Simulation summary

| compound | case | functional | remark | result |
|---|---|---|---|---|
| a-InGaZnO₄ | O atom (neighbours Ga at 1.85 Å (which has 4 O), In at 2.12 Å (5 O), In at 2.15 Å (5 O); 3.6 Å from the defect) at an O vacancy (charge 0; the missing O was bonded to 3 In and 1 Ga; nearest metals Ga at 1.4 Å, In at 1.9 Å, In at 2.2 Å, In at 2.6 Å and Ga at 3.4 Å) | r2SCAN | such values missed their lab check; a learned potential made the glass | ¹⁷O QCC (C_Q) 4.52 MHz; η (EFG) 0.41 |
| amorphous In-Ga-Zn oxide (In:Ga:Zn = 1:3:6) | O atom (bonded to 2 Ga and 1 Zn; 3.00 Å from the defect) at an O vacancy (charge 0; the missing O was bonded to 1 Ga and 3 Zn; nearest metals Zn at 2.1 Å, Zn at 2.1 Å, Zn at 2.5 Å, Ga at 2.6 Å and Ga at 3.1 Å) | LAK on r2SCAN geometries | such values missed their lab check; a learned potential made the glass | ¹⁷O QCC (C_Q) 4.84 MHz |
| non-crystalline In–Ga–Zn oxide with [In]:[Ga]:[Zn] = 2:1:1 | O atom (bonded to 1 In and 3 Zn; 2.82 Å from the defect) at an O vacancy holding two H (charge 0; as two H on metals; the missing O was bonded to 1 In, 1 Ga and 1 Zn; nearest metals Zn at 1.5 Å, Ga at 2.0 Å, In at 2.2 Å, Ga at 2.8 Å and Zn at 3.7 Å) | r2SCAN | such values missed their lab check; a learned potential made the glass | ¹⁷O QCC (C_Q) -2.20 MHz; η (EFG) 0.57 |
| amorphous In-Zn oxide (In:Zn = 1:3) | O atom (bonded to 4 Zn; 2.72 Å from the defect) at interstitial H (charge -1; as H on metal; nearest metals Zn at 1.7 Å, Zn at 1.7 Å, Zn at 2.5 Å, Zn at 2.7 Å and Zn at 2.8 Å) | LAK on r2SCAN geometries | such values missed their lab check; a learned potential made the glass; usually not the lowest form at this charge | ¹⁷O QCC (C_Q) 1.37 MHz |
| amorphous In-Ga oxide (In:Ga = 2:1) | O atom (bonded to 1 In and 3 Ga at 1.83 to 2.42 Å), defect-free, quenched sample 1 | LAK on r2SCAN geometries | such values missed their lab check; a learned potential made the glass | ¹⁷O QCC (C_Q) -3.15 MHz |
| a-In₂O₃ | O atom (bonded to 4 In at 2.10 to 2.30 Å), defect-free, quenched sample 1 | LAK on r2SCAN geometries | such values missed their lab check; a learned potential made the glass | ¹⁷O QCC (C_Q) 3.02 MHz |
| non-crystalline In–Ga–Zn oxide with [In]:[Ga]:[Zn] = 3:2:1 | O atom (bonded to 2 In and 1 Ga; 3.96 Å from the defect) at interstitial H (charge -1; as H on metal; nearest metals In at 1.7 Å, Zn at 2.8 Å, In at 3.1 Å, Ga at 3.2 Å and Ga at 3.2 Å) | LAK on r2SCAN geometries | such values missed their lab check; a learned potential made the glass; usually not the lowest form at this charge | ¹⁷O QCC (C_Q) 3.87 MHz |
| non-crystalline In–Ga–Zn oxide with [In]:[Ga]:[Zn] = 3:1:2 | O atom (bonded to 1 In, 1 Ga and 1 Zn at 1.84 to 2.10 Å), defect-free, quenched sample 4 | HSE06 on r2SCAN geometries | such values missed their lab check; a learned potential made the glass | ¹⁷O QCC (C_Q) 6.10 MHz |
| non-crystalline In–Ga–Zn oxide with [In]:[Ga]:[Zn] = 5:1:3 | O atom (bonded to 2 In and 2 Zn at 1.94 to 2.40 Å), defect-free, quenched sample 3 | r2SCAN with semicore states | such values missed their lab check; a learned potential made the glass | ¹⁷O QCC (C_Q) -1.57 MHz |
| non-crystalline In–Ga–Zn oxide with [In]:[Ga]:[Zn] = 1:1:4 | O atom (bonded to 2 Ga and 2 Zn; 3.32 Å from the defect) at an O vacancy (charge 0; the missing O was bonded to 1 In, 1 Ga and 2 Zn; nearest metals Ga at 1.6 Å, Zn at 1.7 Å, In at 2.4 Å, Zn at 2.6 Å and Zn at 3.3 Å) | r2SCAN | such values missed their lab check; a learned potential made the glass | ¹⁷O QCC (C_Q) 4.28 MHz; η (EFG) 0.19 |
| non-crystalline In–Ga–Zn oxide with [In]:[Ga]:[Zn] = 1:1:2 | O atom (neighbours Zn at 1.99 Å (which has 4 O), In at 2.09 Å (6 O), In at 2.10 Å (6 O), Zn at 2.11 Å (3 O); 2.53 Å from the defect) at interstitial H (charge -1; as H on metal; nearest metals Zn at 1.6 Å, Zn at 1.9 Å, Zn at 2.6 Å, Ga at 2.8 Å and Zn at 3.2 Å) | r2SCAN | such values missed their lab check; a learned potential made the glass; usually not the lowest form at this charge | ¹⁷O QCC (C_Q) 1.76 MHz; η (EFG) 0.34 |
| amorphous Ga2O3 | O atom (bonded to 3 Ga at 1.84 to 2.10 Å), defect-free, quenched sample 2 | LAK on r2SCAN geometries | such values missed their lab check; a learned potential made the glass | ¹⁷O QCC (C_Q) 3.55 MHz |
| non-crystalline In–Ga–Zn oxide with [In]:[Ga]:[Zn] = 5:1:6 | O atom (bonded to 2 In and 1 Zn; 2.47 Å from the defect) at an O vacancy (charge +2; the missing O was bonded to 2 In and 2 Zn; nearest metals In at 2.2 Å, Zn at 2.2 Å, Zn at 2.2 Å, In at 2.3 Å and Zn at 3.6 Å) | LAK on r2SCAN geometries | such values missed their lab check; a learned potential made the glass; includes a lasting rearrangement of the glass | ¹⁷O QCC (C_Q) 5.87 MHz |
| amorphous In-Ga-Zn oxide (In:Ga:Zn = 10:1:1) | O atom (bonded to 3 In and 1 Zn; 3.64 Å from the defect) at interstitial H (charge +1; as a hydroxyl; nearest metals In at 2.5 Å, In at 2.7 Å, Zn at 2.7 Å, In at 2.9 Å and In at 3.1 Å) | HSE06 on r2SCAN geometries | such values missed their lab check; a learned potential made the glass | ¹⁷O QCC (C_Q) -3.26 MHz |
| non-crystalline In–Ga–Zn oxide with [In]:[Ga]:[Zn] = 1:4:1 | O atom (neighbours Ga at 1.85 Å (which has 4 O), Zn at 1.89 Å (4 O), In at 2.05 Å (5 O); 3.82 Å from the defect) at an O vacancy (charge +2; the missing O was bonded to 1 In and 2 Ga; nearest metals Ga at 1.7 Å, Ga at 2.1 Å, In at 2.8 Å, Zn at 3.0 Å and Ga at 3.4 Å) | LAK on r2SCAN geometries | such values missed their lab check; a learned potential made the glass | ¹⁷O QCC (C_Q) 4.82 MHz; η (EFG) 0.28 |
| amorphous In-Ga-Zn oxide (In:Ga:Zn = 1:3:2) | O atom (bonded to 3 Ga at 1.83 to 2.11 Å), defect-free, quenched sample 3 | LAK on r2SCAN geometries | such values missed their lab check; a learned potential made the glass | ¹⁷O QCC (C_Q) 3.57 MHz |